DFT results

| compound | space group | case | method | remark | result |
|---|---|---|---|---|---|
| PbCdSTe | R3m | - | HISS | - | volume 32.7 Å³/atom |
| AuPdLaCa | F-43m | - | HSE06 | - | elastic constant C44 21.37 GPa; Poisson's ratio (Hill average) 0.337; longitudinal speed of sound in a polycrystal 3.390 km/s; transverse speed of sound in a polycrystal 1.680 km/s; elastic Debye temperature 193.0 K |
| SnScSr | P4/nmm | - | PBEsol | - | volume 30.5 Å³/atom |
| LiSiNO | R3m | - | TASK | doubtful | hole mass (harmonic mean over directions) 2.050 m_e |
| NiAs-type TiAs | P63/mmc | +1.5% shear strain between [11-20] and [1-100] | r2SCAN | - | phonon-limited resistivity at 300 K 34.4 μΩ cm |
| GaAl₃Ba₂O₈ | P1 | - | r2SCAN | - | mean electron effective mass 0.45 m_e |
| SnSi₂ | C2/m | - | evGW0@r2SCAN | - | theoretical band gap 0.73 eV |
| Sn₂PbMgTe₄ | P2/m | - | PBEsol | - | lowest optical phonon at the zone centre (negative if imaginary) 32.81 cm⁻¹ |
| CdSrBaSb₂ | Cmc2₁ | - | HSE06 | - | theoretical band gap 1.03 eV |
| In2GaBi3 | Cm | - | r2SCAN | - | formation energy 0.06 eV/atom |
| MnCaSi₂O₆ | R-3 | uniaxial strain ∥ [11-20]: -2% | PBEsol | without LO-TO splitting | highest zone-center phonon frequency 1046 cm-1 |
| AlGa₂P₂As | P-3m1 | at the lattice parameters of In₂AlP₂As | HSE06 | without LO-TO splitting | highest zone-center phonon frequency 242 cm-1 |
| Zr₂SbS | R3m | - | OFR2 | - | theoretical band gap 0.00 eV |
| BaAuCuZn | R3m | - | PBEsol | - | formation energy -0.33 eV/atom |
| Mn₃Ti₂Y | P4/mmm | at the lattice parameters of YTi₂Ru₃ | PET-OMat-S (machine-learned potential) | without LO-TO splitting | highest zone-center phonon frequency 223 cm-1 |
| MgCdZn2S4 | I-42m | -0.75% uniaxial strain along [110] | PET-OMAD-S+D3(BJ) (machine-learned potential) | - | energy relative to the unstrained cell 0.266 meV/atom; uniaxial stress, positive in tension -0.537 GPa |